MnF3 in C2/c | r²SCAN+U | average on-site IFC (Mn): 388 N/m | average on-site IFC (F): 123 N/m
BaGe(BO₃)₂ in R3̄, no. 148 | r²SCAN | average on-site IFC (Ba): 99 N/m | average on-site IFC (Ge): 430 N/m | average on-site IFC (B): 616 N/m | average on-site IFC (O): 346 N/m
Mg₆NiO₈ in Fm3̄m, no. 225 | r²SCAN+U | average on-site IFC (Mg): 193 N/m | average on-site IFC (Ni): 589 N/m | average on-site IFC (O): 223 N/m
SrNi₂Si in Pmmn, no. 59 | r²SCAN | average on-site IFC (Sr): 60 N/m | average on-site IFC (Ni): 146 N/m | average on-site IFC (Si): 158 N/m